Simulation summary

initially bare RuAl(110), after adsorbing 8.0 N per nm², 1.00 nm² cell by r2SCAN+rVV10 (remark: a rebuilt layer, which a real surface needn't reach; from a provisional projection; r2SCAN+rVV10's magnetism here may be an artefact) → final-state average ICOHP of the unbroken back bonds to Ru of surface Al atoms having 2 added N neighbours -1.58 eV